First-principles data

fluorine incorporated in place of oxygen in an amorphous InGaZnO4 network quenched at 270 kelvin per picosecond, total charge +1, fluoride configuration, first shell of F: Ga/In/In at 1.91/2.30/2.51 Å / r2SCAN (remark: a learned potential made the glass) / wavenumber of the highest harmonic normal mode of the defect in a frozen host 425 cm^-1 / Bader charge on that F atom -0.80 e
oxygen interstitial defect in a-In-Ga-O, In/Ga = 2/1, charge -2, as an oxide ion, with O bonded to Ga at 2.00 Å, In at 2.16 Å, In at 2.16 Å, In at 2.26 Å / r2SCAN (remark: a learned potential made the glass) / wavenumber of the highest harmonic normal mode of the defect in a frozen host 540 cm^-1 / Bader charge on that O atom -1.31 e